formula	space group	case	functional	remark	surface energy γ [J/m²]
(1 0 0)-oriented Co<sub>4</sub>Si<sub>2</sub>Y surface	P4<sub>2</sub>/mnm, no. 136	-	DFT-r2SCAN	-	2.02
Mg2SiO4	Pmma	(001) surface	DFT-r2SCAN	-	0.99
(10-11)-oriented Cr<sub>3</sub>S<sub>12</sub>Sc<sub>2</sub> surface	P321, no. 150	-	DFT-r2SCAN	perhaps lowered by a distortion	0.38
(01-12)-oriented Co<sub>3</sub>Hf surface	R-3m, no. 166	-	DFT-r2SCAN	-	2.37
NiPd6Sb	P4/nmm	(101) surface	DFT-r2SCAN	-	1.54
ZnSiN2	R-3m	(10-14) surface	DFT-r2SCAN	-	0.64
MgNi6Ga	P4/mmm	(100) surface	DFT-PBEsol	-	2.10
Co2GeSi	P21	(021) surface, no spin	DFT-r2SCAN	-	1.79
(0 0 1)-oriented KSb surface	P2<sub>1</sub>/c, no. 14	-	DFT-r2SCAN	-	0.19
(2 1 1)-oriented CoCrErSi<sub>2</sub> surface	P4/nmm, no. 129	-	DFT-r2SCAN	perhaps lowered by a distortion	1.88
V2FeCo	Fm-3m	(110) surface	r²SCAN+rVV10	-	2.85
CuScSiS4	I-4	(101) surface	DFT-r2SCAN	may be polar	0.39
Fe5PdGa6	Immm	(001) surface	DFT-r2SCAN	-	1.34
(1 0 0)-oriented ordered Hg<sub>0.5</sub>Zn<sub>0.5</sub>S surface	I-42d, no. 122	-	r²SCAN+rVV10	-	0.60
(0 1 0)-oriented NiSi<sub>2</sub>Tc surface	P2<sub>1</sub>, no. 4	ISPIN = 1	DFT-r2SCAN	-	1.85
(2 0 -1)-oriented AsSbTa surface	C2/m, no. 12	-	DFT-r2SCAN	-	0.58